{"compound": "Ca2GaGeAs", "space_group": "#11", "method": "r²SCAN+D3(BJ)", "remark": "doubtful: it includes the strain energy of another functional's geometry", "formation energy from the elements [eV atom⁻¹]": -0.82}
{"compound": "Yb2CdS4", "space_group": "#141", "system": "neutral Cd antisite on the S site, relative to the pure elements, supercell of 28 atoms", "method": "PBEsol", "remark": "doubtful: a label or description may not fit the structure that was computed", "formation enthalpy [eV]": 1.07}
{"compound": "ordered Zn0.125Cd0.375Hg0.5Te", "space_group": "#8", "method": "PET-OMAD-S (machine-learned potential)", "G_VRH [GPa]": 13.07, "Young's modulus (Voigt–Reuss–Hill average) [GPa]": 35.44, "maximum phonon frequency at Γ (simulation cell) [cm^-1]": 171.7, "energy of mixing ΔE_mix (reference states: CdHgTe2 and ZnHgTe2, both in space group P3m1) [meV atom⁻¹]": 0.861, "ν_VRH": 0.355, "vL (polycrystal) [km s⁻¹]": 2.912}
{"compound": "ordered Cd0.8Zn0.2Se0.2Te0.8(010) surface", "space_group": "#8", "system": "4.5-Å-thick slab", "method": "PET-MAD-S 1.6 (machine-learned potential)", "surface energy σ [J/m2]": 0.25}
{"compound": "NbVO5", "space_group": "#11", "method": "rev-vdW-DF2", "V/N [A^3/atom]": 12.3}
{"compound": "CaPt4Si2", "space_group": "#136", "system": "Hf at the Ca position, sublattice concentration 1/4", "method": "r²SCAN", "lattice constant a [Å]": 7.846, "cell length c [Å]": 3.706, "doped-site bond distance d_avg, averaged over the 20 nearest neighbours [Å]": 3.271, "change in average atomic volume [%]": -0.803}
{"compound": "tungstic oxide", "space_group": "#113", "system": "neutral Cu interstitial defect, 32-atom host supercell, W-rich regime", "method": "PBEsol", "formation enthalpy [eV]": 1.45}
{"compound": "BeAg2SnS4(100) surface", "space_group": "#82", "system": "11.3-Å-thick slab", "method": "HISS", "EA [eV]": 3.47}
{"compound": "BiSbSeTe2", "space_group": "R-3m", "system": "sheet, 1 layer", "method": "r²SCAN+D3(BJ)", "hole effective mass mh* harmonically averaged over directions [mₑ]": 0.301}
{"compound": "Sr4Mg2Bi3P", "space_group": "#8", "method": "r²SCAN", "aggregate shear-wave velocity VS [km s⁻¹]": 1.997, "θD^el [K]": 204.2}
{"compound": "NbVSi", "space_group": "Pnma", "system": "(001) surface, 7.9 Å film", "method": "HSEsol", "calculated VBM–CBM gap [eV]": 0.00}
{"compound": "SnGe5(010) surface", "space_group": "#11", "system": "H-terminated 8.2 Å slab", "method": "r²SCAN+rVV10", "VBM depth below vacuum [eV]": 4.56}
{"compound": "1T-zirconium ditelluride", "space_group": "#164", "system": "Ba at the Zr position, sublattice concentration 1/9", "method": "HSE06", "DOS within ~0.4 eV of EF [states/eV per atom]": 0.251}
{"compound": "Nb2Si(100) surface", "space_group": "#140", "system": "6.1-Å-thick slab", "method": "PBEsol", "DOS within ~0.2 eV of EF [states/eV per atom]": 1.486}
{"compound": "YNi2SiP", "space_group": "I4mm", "system": "(100) surface, 5.8 Å film", "method": "vdW-DF-cx", "work function φ [eV]": 3.96}
{"compound": "hafnium diboride", "space_group": "#164", "method": "r²SCAN+D3(BJ)-ATM", "DOS within ~0.4 eV of EF [states/eV per atom]": 0.085}
{"compound": "Sc3Pd2Ge4", "space_group": "#12", "system": "neutral H interstitial defect, relative to the pure elements, supercell of 27 atoms", "method": "optPBE-vdW", "remark": "doubtful: it includes the strain energy of another functional's geometry", "formation enthalpy [eV]": 0.42}
{"compound": "hafnium trisulfide", "space_group": "#11", "system": "Sb at the S position (site 3 of 3), sublattice concentration 1/24", "method": "PET-OMat-S+D3(BJ) (machine-learned potential)", "ΔE_sub [eV]": 3.77}
{"compound": "Ta4CN3", "space_group": "#187", "method": "PET-MAD-S 1.6 (machine-learned potential)", "bulk modulus B0 [GPa]": 274}
{"compound": "Ta2Ti3C5", "space_group": "R-3m", "system": "Ge substituting for C (next to 6 Ti), 1 in 20", "method": "r²SCAN", "lattice constant a [Å]": 3.136, "cell length c [Å]": 38.25, "doped-site bond distance d_avg, averaged over the 6 nearest neighbours [Å]": 2.361, "change in average atomic volume [%]": 2.823}
{"compound": "ordered Mg0.5Cd0.5S0.75Te0.25", "space_group": "#160", "system": "As at the Te position, sublattice concentration 1/4", "method": "r²SCAN", "lattice constant a [Å]": 4.170, "cell length c [Å]": 41.67, "doped-site bond distance d_avg, averaged over the 4 nearest neighbours [Å]": 2.577, "change in average atomic volume [%]": -1.550}
{"compound": "pentaniobium trisilicide", "space_group": "#69", "system": "Au at the Nb position (11-fold site), sublattice concentration 1/20", "method": "PBEsol", "remark": "doubtful", "ΔE_sub [eV]": 2.10}
{"compound": "TiMo3C2N2", "space_group": "#156", "system": "neutral vacancy on the Mo sublattice (site 3 of 3), simulation box of 32 atoms", "method": "HSE06", "DOS within ~0.4 eV of EF [states/eV per atom]": 0.222, "spin polarization near EF [%]": 1.17, "net spin magnetization integrated over the cell [μB]": 3.466, "maximum site-projected spin moment [μB]": 0.464}
{"compound": "ordered AlP0.4As0.2Sb0.4(11-20) surface", "space_group": "#160", "system": "6.1-Å-thick slab", "method": "HSE06", "VBM depth below vacuum [eV]": 5.47}